compound; space group; case; theory; remark; result
non-crystalline SiO2 with free OH at an areal density of 1.4 nm⁻²; -; etch step (*O)3Si(OH) + HF(g) + HF(g) → (*O)3SiF + HF(g) + H2O(g) (HF replacing OH, with a second HF as the proton's relay), at the Si atom initially coordinated to four O atoms at 1.62, 1.64, 1.64 and 1.66 Å, breaking the 1.62 Å bond, 1.45 nm² supercell; r²SCAN+rVV10; "this method missed its lab check on barriers; one patch of a glass that a learned potential made; one site of one small amorphous model; other bonds change too; the surface is metastable, as it has a lower form"; "activation energy Ea with respect to the adsorbed reactant state 0.63 eV; relative TS energy (separated reactants = 0) -0.41 eV; reverse activation barrier with respect to the adsorbed final state 0.87 eV; overall Ea (max. rise from any state to a later one, incl. desorption) 0.87 eV"
rhombohedral indium gallium zinc oxide; R3m; tungsten-on-zinc substitution (WZn); r²SCAN with HSE06 band edges; an unsure finite-size correction; "ZPL position for hole capture by a center of charge +3 2.09 eV; E_rel (h⁺ capture at q = +3) 1.06 eV; average phonon energy for hole capture in charge state +3 73 meV; Huang–Rhys factor (lower bound) for hole capture in the +3 charge state 14.5; classical barrier for nonradiative hole capture in charge state +3 0.25 eV; emission bandwidth at 300 K for hole capture by a center of charge +3 0.70 eV"
dissociation of adsorbed H2 into 2 H adatoms on Ru(10-15) with C2H5 preadsorbed at 5.9 nm⁻²; -; surface cell area 1.35 nm²; harmonic transition-state theory on rev-vdW-DF2; "this method missed its lab check on clean surfaces' barriers; the layer rearranges into a lower form than its reference; it may split as it lands; the barrier may be too high, as the path starts above the reactants' lowest state; counts from the reactant's rearranged layer; the top may be too high, as its layer is in a higher form than the reactant's; the search may have missed a lower arrangement of the layer"; "log10 of the rate constant of the forward reaction in s⁻¹ at 200 °C 6.7; log10 of the rate constant of the forward reaction in s⁻¹ at 300 °C 7.8; log10 of the rate constant of the forward reaction in s⁻¹ at 400 °C 8.6"
free-standing (211) slab of antipolar orthorhombic (Pbca) HfO2 with 5 cation layers; -; Miller indices referred to a 10.0 × 5.2 × 5.0 Å cell, under +1.5% biaxial strain, clean surfaces; r²SCAN+rVV10; not checked against measurements; "average bond distance in metal layer 1 counting inward from the surface (mean of top and bottom) 2.116 Å; average bond distance in metal layer 2 counting inward from the surface (mean of top and bottom) 2.142 Å; average bond distance in metal layer 3 counting inward from the surface (mean of top and bottom) 2.143 Å"